Within MACE-MPA-0 (machine-learned potential), Ca3Ga2O6 (I4/mmm, #139) is found to have an elastic constant C44 of 56.26 GPa and a Poisson's ratio (Hill average) of 0.339.
Within SevenNet-0 (machine-learned potential), RbHI2 (I4/mcm, #140) is found to have an elastic constant C44 of 2.48 GPa, a Poisson's ratio (Hill average) of 0.244, a longitudinal speed of sound in a polycrystal of 1.892 km/s, a transverse speed of sound in a polycrystal of 1.101 km/s and an elastic Debye temperature of 103.5 K.
Within PET-OMAD-S (machine-learned potential), dreyerite (bismuth vanadium tetraoxide) is found to have an elastic constant C44 of 32.92 GPa, a Poisson's ratio (Hill average) of 0.363, a longitudinal speed of sound in a polycrystal of 5.095 km/s, a transverse speed of sound in a polycrystal of 2.360 km/s and an elastic Debye temperature of 326.8 K.
LiIBr2 (P63/mmc) was studied in HSE06, where its elastic constant C44 equals -0.27 GPa.